When Cl4 Os1 (No. 65) is calculated with r2SCAN+rVV10, the electron density of states mass is 4.3 m_e, the effective density of conduction states at 300 K is 2.2e+20 per cm³, the distance to the next conduction band of its spin is 0.05 eV, the hole mass is 1.8 m_e, the hole density of states mass is 7.2 m_e and the effective density of valence states at 300 K is 4.8e+20 per cm³.
When Na1 O14 Sb2 Sm3 Ti2 (No. 12) is calculated with DFT-r2SCAN, the volume is 12 Å³ per atom.
We ran DFT-r2SCAN on PdAg3 (I4/mmm) and found that its volume is 17 Å³ per atom.
We ran DFT-r2SCAN on melilite-type Sr2MnGe2OS6 and found that its mean Bader basin volume (Sr) is 19.1 Å³, its mean Bader basin volume (Mn) is 13.6 Å³, its mean Bader basin volume (Ge) is 12.2 Å³, its mean Bader basin volume (O) is 15.8 Å³ and its mean Bader basin volume (S) is 31.6 Å³.
When AlGe (Cm) is calculated with DFT-r2SCAN, the electrons per atom (filled shells, Al 3p) is 1.8, the band centre from the Fermi level (filled shells, Al 3p) is -4.84 eV, the electrons per atom (filled shells, Ge 4s) is 1.4, the band centre from the Fermi level (filled shells, Ge 4s) is -8.52 eV, the electrons per atom (filled shells, Ge 4p) is 2.9 and the band centre from the Fermi level (filled shells, Ge 4p) is -3.28 eV.
When Ag4 La3 Si4 (No. 71) is calculated with DFT-r2SCAN, the resistivity times mean free path along worst axis is 61.7 ×10⁻¹⁶ Ω m².
When Ag1 S2 Sc1 (No. 166) is calculated with DFT-r2SCAN, the volume is 23 Å³ per atom.
We ran DFT-r2SCAN on Pb1 Pd6 Sc1 (No. 123) and found that its colour CIELAB (L*) is 82, its colour CIELAB (a*) is -1, its colour CIELAB (b*) is -2 and its colour CIELAB (C*) is 2.
When C2H8ClNS (No. 14) is calculated with r2SCAN+rVV10, the electron mass (at 4° from c) is 1.3 m_e, the electron mass (along b) is 3.0 m_e and the electron mass (at 4° from the normal to the bc plane) is 5.0 m_e.
When Nb1 O4 S3 Sm3 (No. 33) is calculated with DFT-r2SCAN, the mean Bader charge (Sm) is 2.11 e, the mean Bader charge (Nb) is 2.64 e, the mean Bader charge (O) is -1.28 e and the mean Bader charge (S) is -1.28 e.
We ran DFT-r2SCAN on Ag1 F4 O1 V1 (No. 14) and found that its elastic constant (C46) is 3.8 GPa.
We ran r2SCAN+U on Cr2VO5 (I41/amd) and found that its mean Bader basin volume (Cr) is 8.3 Å³, its mean Bader basin volume (V) is 8.2 Å³ and its mean Bader basin volume (O) is 14.0 Å³.